We ran DFT-r2SCAN on Sc2RhAl [F-43m] and found that its average partial charge on scandium by Bader partitioning is 1.32 e, its average partial charge on rhodium by Bader partitioning is -2.60 e and its average partial charge on aluminum by Bader partitioning is -0.04 e.
When Rb₂Ag₂SrBr₆ [C2/m] is calculated with r²SCAN+rVV10, the average partial charge on rubidium by Bader partitioning is 0.86 e, the average partial charge on silver by Bader partitioning is 0.47 e, the average partial charge on strontium by Bader partitioning is 1.58 e and the average partial charge on bromine by Bader partitioning is -0.71 e.
When tungstia (WO₃) [Pbcm] is calculated with DFT-r2SCAN, the average partial charge on tungsten by Bader partitioning is 3.19 e and the average partial charge on oxygen by Bader partitioning is -1.06 e.
We ran DFT-r2SCAN on Zn₅Ga₆ [C2/m] and found that its average partial charge on zinc by Bader partitioning is 0.08 e and its average partial charge on gallium by Bader partitioning is -0.07 e.